Relaxed structures from a DFT study of the etch step (*Ge)(*Si)(*SiF)GeF + F(g) → (*Si)(*SiF)GeF2 + *Ge• (F• breaking the Ge-Ge back bond) on Si0.5Ge0.5(100)-(2×1), with one F on each dimer atom

They can include metastable forms and reference structures, such as a clean host or a free molecule. Learned potentials proposed many of the starting structures, and made any amorphous part.

A slab (F9Ge28H16Si28, net moment 1 μB), relaxed in r2SCAN+rVV10 with the first 32 atoms held:
81
Lattice="11.0667 0 0 0 11.0667 0 0 0 25" pbc="T T F"
H 3.598 0.842 6.015
H 9.121 0.841 6.005
H 4.704 1.916 6.021
H 10.257 1.954 6.036
H 0.807 3.582 6.037
H 6.372 3.599 6.016
H 1.93 4.685 6.029
H 7.483 4.721 6.046
H 9.133 6.326 6.044
H 3.584 6.371 6
H 4.724 7.489 6.036
H 10.237 7.505 6.044
H 0.831 9.102 6.049
H 6.342 9.119 6.042
H 1.928 10.234 6.016
H 7.467 10.225 6.018
Ge 2.767 0 6.959
Ge 8.3 0 6.959
Si 0 2.767 6.959
Ge 5.533 2.767 6.959
Ge 2.767 5.533 6.959
Si 8.3 5.533 6.959
Si 0 8.3 6.959
Si 5.533 8.3 6.959
Si 1.383 1.383 8.343
Ge 6.917 1.383 8.343
Si 4.15 4.15 8.343
Ge 9.683 4.15 8.343
Si 1.383 6.917 8.343
Si 6.917 6.917 8.343
Ge 4.15 9.683 8.343
Ge 9.683 9.683 8.343
Si 2.732 2.795 9.672
Si 0.047 5.519 9.704
Ge 5.542 5.529 9.72
Ge 2.752 8.28 9.742
Si 8.255 8.305 9.69
Si 5.536 11.054 9.718
Ge 0.005 0.044 9.761
Ge 8.331 2.744 9.786
Ge 4.113 1.383 11.018
Ge 9.665 6.908 10.998
Si 1.367 4.119 11.106
Si 6.941 4.164 11.073
Si 1.407 9.709 11.069
Si 9.718 1.4 11.214
Ge 4.158 6.908 11.204
Ge 6.885 9.665 11.157
Ge 5.537 2.787 12.395
Si 8.291 5.544 12.383
Ge 0.004 8.341 12.392
Si 2.767 11.047 12.411
Ge 8.322 -0.001 12.594
Si 0.043 2.772 12.556
Ge 2.737 5.471 12.586
Si 5.522 8.288 12.63
Si 1.426 1.312 13.84
Si 6.961 6.842 13.848
Ge 6.846 1.412 13.927
Ge 9.684 4.24 13.86
Ge 1.307 6.948 13.894
Si 9.73 9.629 13.888
Si 4.108 9.745 13.874
Ge 4.204 4.096 13.974
Ge 3.284 2.154 15.142
Ge 7.777 3.334 15.112
Si 6.044 5.094 15.128
Ge 8.806 7.767 15.084
Si 0.331 10.711 15.103
Si 5.049 0.431 15.15
Si 10.569 6.053 15.162
Ge 2.33 9.35 15.492
F 10.885 0.19 16.508
F 2.331 7.953 16.529
F 5.597 0.022 16.583
F 5.702 5.529 16.62
F 2.785 2.612 16.741
F 8.233 2.948 16.746
F 10.907 5.624 16.653
F 8.315 8.22 16.693
F 2.936 10.541 16.667
